Computed values

Formula & Space group & Case & Functional & Result \\
\hline
CrCdTe$_{2}$ & R3m & at the lattice parameters of CrMnTe$_{2}$ & PBE & average nearest-neighbor distance 2.700 Å; mean Cd-site bond distance (CN = 4) 2.795 Å \\
NbTi2MoS8 & P-6m2 & on the lattice of NbW2MoS8 & PBE+D3(BJ) & average nearest-neighbor distance 2.410 Å; mean Ti-site bond distance (CN = 6) 2.396 Å \\
HfPbCSn & P3m1 & on the lattice of GePbCSn & PBE & average nearest-neighbor distance 2.442 Å; mean distance between the Hf site and its first-shell neighbors 3.052 Å \\
KLaC$_{2}$O$_{6}$ & Cm & +3% biaxial (001) strain at constant perpendicular cell length & PBEsol & average nearest-neighbor distance 1.548 Å; shortest C–X distance (X in the first shell) 1.252 Å; largest C–ligand distance in the first coordination shell 1.322 Å \\
Mn3Fe8Co & R32 & -2.25% uniaxial strain along [1-100], other dimensions held & PBEsol & average nearest-neighbor distance 2.371 Å; shortest Co–X distance (X in the first shell) 2.375 Å; largest Co–ligand distance in the first coordination shell 2.422 Å \\
ReMoO$_{6}$ & - & isolated sheet & PBE & average nearest-neighbor distance 1.811 Å; thickness excluding van der Waals radii 6.320 Å; unit-cell parameter a 3.758 Å; lattice constant b 3.785 Å; mean Re-site bond distance (CN = 5) 1.871 Å \\
Au$_{2}$ZnSnS$_{4}$ & I$\bar{4}$2m & at the lattice parameters of Au$_{2}$ZnSnSe$_{4}$ & PBEsol & average nearest-neighbor distance 2.525 Å; mean S-site bond distance (CN = 4) 2.552 Å \\
HfMoS$_{4}$ & - & isolated sheet, strained +2.25% along both in-plane axes & PBEsol & average nearest-neighbor distance 2.450 Å; thickness excluding van der Waals radii 3.100 Å; shortest Hf–X distance (X in the first shell) 2.515 Å; largest Hf–ligand distance in the first coordination shell 2.589 Å \\
AgNaCl$_{2}$ & R$\bar{3}$m & at the lattice parameters of AgCuCl$_{2}$ & PBEsol & average nearest-neighbor distance 2.608 Å; mean Na-site bond distance (CN = 6) 2.602 Å \\
YAlPAs & R3m & at the lattice parameters of InAlPAs & PBEsol & average nearest-neighbor distance 2.400 Å; mean Y-site bond distance (CN = 4) 2.599 Å \\
NiAgSn$_{2}$Al$_{2}$ & P$\bar{6}$m2 & at the lattice parameters of SbAgSn$_{2}$Al$_{2}$ & PBE & average nearest-neighbor distance 2.954 Å; mean Ni-site bond distance (CN = 11) 3.153 Å \\
TiO$_{2}$(B) & - & +2.4% biaxial (010) strain at constant perpendicular cell length & PBEsol & average nearest-neighbor distance 1.869 Å; shortest Ti–X distance (X in the first shell) 1.783 Å; largest Ti–ligand distance in the first coordination shell 2.197 Å \\
ScSbSeTe$_{2}$ & P2$_{1}$/m & -4.5% biaxial (001) strain at constant perpendicular cell length & r2SCAN+D3(BJ) & average nearest-neighbor distance 2.746 Å; shortest Sc–X distance (X in the first shell) 2.661 Å; largest Sc–ligand distance in the first coordination shell 2.974 Å \\
In2PSb & P-4m2 & +2.4% shear strain between [100] and [001] & PBEsol & average nearest-neighbor distance 2.637 Å; shortest P–X distance (X in the first shell) 2.592 Å; largest P–ligand distance in the first coordination shell 2.604 Å \\
TiFe$_{2}$Co$_{2}$Ni$_{7}$ & P$\bar{4}$m2 & at the lattice parameters of MnFe$_{2}$Co$_{2}$Ni$_{7}$ & PBEsol & average nearest-neighbor distance 2.447 Å; mean Ti-site bond distance (CN = 12) 2.502 Å \\
Pb$_{4}$SnSe$_{4}$Te & R3m & -2.25% biaxial (0001) strain at constant perpendicular cell length & rev-vdW-DF2 & average nearest-neighbor distance 3.034 Å; shortest Pb–X distance (X in the first shell) 3.035 Å; largest Pb–ligand distance in the first coordination shell 3.187 Å \\
HfZrC$_{2}$ & R$\bar{3}$m & +5.4% shear, axes [0001] and [1$\bar{1}$00] & PBEsol & average nearest-neighbor distance 2.286 Å; shortest Zr–X distance (X in the first shell) 2.298 Å; largest Zr–ligand distance in the first coordination shell 2.393 Å \\
GeInSbS4 & I-4m2 & on the lattice of GeBiSbS4 & PBEsol & average nearest-neighbor distance 2.631 Å; mean In-site bond distance (CN = 6) 2.685 Å \\
In$_{8}$Te$_{3}$Se$_{3}$S$_{2}$ & P3m1 & +1.2% shear, axes [11$\bar{2}$0] and [0001] & PBE+D3(BJ) & average nearest-neighbor distance 2.701 Å; shortest Se–X distance (X in the first shell) 2.675 Å; largest Se–ligand distance in the first coordination shell 2.680 Å \\
TiPdNi2Si4 & Pm & -3% biaxial strain in the (001) plane, other dimensions held & LDA & average nearest-neighbor distance 2.321 Å; shortest Ti–X distance (X in the first shell) 2.449 Å; largest Ti–ligand distance in the first coordination shell 2.865 Å \\
hexagonal-diamond Ge & P6$_{3}$/mmc & +3.6% shear, axes [11$\bar{2}$0] and [0001] & PBE & average nearest-neighbor distance 2.483 Å; shortest Ge–X distance (X in the first shell) 2.483 Å; largest Ge–ligand distance in the first coordination shell 2.508 Å \\
ZrSiO4 & P63mc & +3% biaxial strain in the (0001) plane, other dimensions held & PBEsol & average nearest-neighbor distance 1.707 Å; shortest Si–X distance (X in the first shell) 1.654 Å; largest Si–ligand distance in the first coordination shell 1.657 Å \\
ZrTiS$_{2}$Se$_{2}$ & - & isolated sheet & PBEsol & average nearest-neighbor distance 2.482 Å; thickness excluding van der Waals radii 3.190 Å; unit-cell parameter a 3.552 Å; lattice constant b 6.159 Å; mean Ti-site bond distance (CN = 6) 2.495 Å \\
Hg$_{4}$SeTe$_{3}$ & R3m & at the lattice parameters of Cd$_{4}$SeTe$_{3}$ & PBEsol & average nearest-neighbor distance 2.746 Å; mean Hg-site bond distance (CN = 4) 2.770 Å \\